DFT results

DFT (PBEsol) predicts that SrLa₂SnO₆ (P2₁/c) (at p = 3 GPa) has a theoretical bandgap of 1.9 eV.

DFT (PBEsol) gives BaSrHf₂O₆ (Cmmm) a theoretical E_g^dir of 3.691 eV.

SCAN predicts that Li₂SbNbO₆ (R-3) (remark: doubtful: it includes the strain energy of another functional's geometry) has a ΔH_f of -2.4 eV per atom.

r2SCAN+rVV10 predicts that MoReC₂Te₂ (P2/m) (remark: doubtful: it includes the strain energy of another functional's geometry) has a ΔH_f of 0.8 eV per atom.

MACE-MPA-0+D3(BJ) (machine-learned potential) gives Ga2TeSe (P3m1) (-0.8% biaxial strain in the (0001) plane) a cell volume per atom of 27 A^3/atom.

DFT (PBEsol) gives NbMo2Se4 (C2/m) (+2% uniaxial strain along [001]) a mean density of states in a window of roughly ±0.2 eV centred on E_F of 0.541 states/eV per atom, an elastic strain energy of 2.735 meV/atom and a σ (uniaxial, tension positive) of 2.658 GPa.

DFT (PBEsol) gives NbNi (P-6m2) a cell volume per atom of 14 A^3/atom.

DFT (PBE) gives a nanosheet of HfSeTe (isotropic in-plane strain of +3.6%) (remark: doubtful: the k-mesh, or the interpolation on it, may be too coarse) a lowest optical-branch frequency at the BZ center (negative for an imaginary mode) of -58.62 1/cm.